DFT results

With rev-vdW-DF2, we obtain for breakdown of Mo(CH2CHCH2)(CO)2 already adsorbed on molybdenum (110) into Mo(CH2CHCH2)(CO)* and CO* a transition-state Mo–C bond length for the bond being broken of 3.24 Å, an abs(ν_imag) at the TS, rigid slab of 53 cm⁻¹, a Bader charge on the adsorbate in the transition state (net) of -1.96 e and a ZPE correction to Ea,fwd of 0.00 eV.